{"formula": "tetragonal SrAlLaIn", "sg": "P4mm, #99", "xc": "r²SCAN", "volume [Å3/atom]": 31}
{"formula": "tetragonal Nb3HfCN3", "sg": "I4mm, #107", "xc": "r2SCAN+D3(BJ)", "volume [Å3/atom]": 11}
{"formula": "rhombohedral ordered Mg0.4Zn0.6Se0.8Te0.2", "sg": "R3m, #160", "case": "-3.6% [1-100] uniaxial strain", "xc": "HSE", "volume [Å3/atom]": 25}
{"formula": "monoclinic MgZnCdSe3", "sg": "P21, #4", "xc": "GGA-PBEsol", "volume [Å3/atom]": 25}
{"formula": "tetragonal Cu2HgPbS4", "sg": "I-42m, #121", "case": "+1% (001) biaxial strain", "xc": "GGA-PBEsol", "volume [Å3/atom]": 22}
{"formula": "tetragonal Mg2AgGaTe4", "sg": "I-42m, #121", "xc": "HISS", "volume [Å3/atom]": 32}
{"formula": "orthorhombic SnZn3Se2Te2", "sg": "Amm2, #38", "xc": "r²SCAN", "volume [Å3/atom]": 27}
{"formula": "rhombohedral ordered Cd0.2Hg0.4Zn0.4Se", "sg": "R3m, #160", "case": "+1.2% (0001) biaxial strain", "xc": "PET-OMAD-S (machine-learned potential)", "volume [Å3/atom]": 26}